DFT results

monoclinic zirconium(IV) oxide in P2₁/c, Cl_O-Mg_Zr pair, charge -2, spin 1/2, on the O site with 3 Zr at a mean 2.09 Å, about C1 symmetry, nucleus: Cl with 1 Mg at 2.35 Å and 2 Zr at 2.48 to 2.53 Å, part of the defect, 2.48 Å from the atom with the most spin | r2SCAN on HSE06 geometries (remark: the isotropic part lacks core polarization; in a test radical the isotropic part was over 25% off the all-electron value) | isotropic ³⁵Cl hyperfine coupling a: -0.60 MHz | axial ³⁵Cl hyperfine coupling b (A∥ = a + 2b): 0.57 MHz
4H-carborundum, Cl_C-P_C pair, 4H polytype, charge -1, spin 1/2, on the hexagonal site of C and the quasi-cubic site of C, about C1 symmetry, nucleus: Cl with 2 Si at 2.13 to 2.38 Å, part of the defect, 2.38 Å from the atom with the most spin | DFT-HSE06 (remark: probably depends on the cell's size; the isotropic part lacks core polarization; in a test radical the isotropic part was over 25% off the all-electron value) | isotropic ³⁵Cl hyperfine coupling a: 33.9 MHz | axial ³⁵Cl hyperfine coupling b (A∥ = a + 2b): 2.75 MHz